DFT results

| formula | symmetry | functional | lowest photon energy hν with α ≥ 10 μm⁻¹ [eV] | reflectance R at λ = 589 nm [%] | RI at 589 nm | absorption index k at 589 nm | RI at 193 nm | absorption index k at 193 nm |
|---|---|---|---|---|---|---|---|---|
| Cu2ZnGa2Se2S3 | Cm | HSE06 | 2.848 | 23.63 | 2.882 | 0.158 | 2.690 | 1.523 |
| Lu2NbVO8 | I-4m2, No. 119 | HSE06 | 5.544 | 10.92 | 1.987 | 0.000 | 2.352 | 0.398 |